GGA-PBEsol run on monoclinic Al2CuSe3I [Cm] finished: ΘD (elastic) = 247.1 K
GGA-PBEsol run on pseudobrookite TiSc2O5 finished: polycrystalline shear wave velocity = 4.255 km s⁻¹, ΘD (elastic) = 614.7 K
GGA-PBEsol run on tetragonal Al2CuAgTe4 [I-42m] finished: conduction-band effective mass = 0.09 mₑ
DD-r²SCANH run on monoclinic C3BrN [P2_1/m], at 3 GPa finished: computed lowest direct band-gap energy E_dir = 5.475 eV
GGA-PBEsol run on Ti3WAl4 [C2/m] finished: room-temperature resistivity = 24 μΩ·cm
GGA-PBEsol run on orthorhombic InB4N5 [Imm2] finished: polycrystalline shear wave velocity = 6.462 km s⁻¹, ΘD (elastic) = 1096 K
GGA-PBEsol run on triclinic Al4SrBaO8 [P1] finished: incompressibility = 80 GPa
r²SCAN run on rhombohedral AuLuF6 [R-3] (remark: doubtful: it relaxed to a cell whose proportions differ from the given one's by over 8%; without LO-TO splitting) finished: highest phonon wavenumber at q = 0 (without LO–TO splitting) = 540 1/cm